Simulation summary

With DFT-LDA, we obtain for Fe2PtPd3Ni6 (Pmm2) a magnetic moment per atom of 0.92 Bohr magnetons per atom.
With GGA-PBEsol, we obtain for monoclinic Fe4Pd2PtNi intermetallic (No. 12) a magnetic moment per atom of 1.64 Bohr magnetons per atom.
With SCAN, we obtain for rhombohedral nickel orthotellurate (No. 146) ((0001) biaxial strain, ε = -3%) a magnetic moment per atom of 0.20 Bohr magnetons per atom.
Calculations on a two-dimensional structure of hafnium vanadium selenide HfVSe4 (-0.5% uniaxial strain along the shortest lattice vector) with GGA-PBEsol yield a magnetic moment per atom of 0.19 Bohr magnetons per atom.